DFT results

- CeNiSn2 intermetallic (Cmcm, no. 63): r²SCAN log-log slope of magnetic moment versus volume 0.49, bulk modulus −V(∂P/∂V) 80.3 GPa
- V5Cr4Rh intermetallic (P4/mmm, no. 123): r²SCAN log-log slope of magnetic moment versus volume 5.69, bulk modulus −V(∂P/∂V) 141 GPa
- Ba4Al5 (P63/mmc): r²SCAN log-log slope of magnetic moment versus volume -0.90, bulk modulus −V(∂P/∂V) 29.1 GPa
- RhPd6Au (P4/mmm): r²SCAN log-log slope of magnetic moment versus volume 0.53, bulk modulus −V(∂P/∂V) 185 GPa